Computed values

RPBE run on interface between Al- and Al2-terminated θ-CuAl2(110) slabs with 3.3 interfacial N atoms per nm², listed from the bottom up, close-packed rows parallel (remark: the same calculation in r2SCAN missed its lab check; an idealized interface) finished: work of separation (at the weakest cut) = 1.93 J/m²
GGA-PBEsol run on Σ = 19 (116) symmetrical tilt boundary about the [1-10] axis in b.c.c. W (remark: not checked against measurements) finished: work of separation = 5.76 J/m²